* MgGeO2 (Pnma), (001) surface, 15.1 Å film: PBE0@PBE EA 3.12 eV
* InTe (P6₃/mmc, No. 194), isolated sheet, 1-layer-thick film: DFT-LDA EA 4.23 eV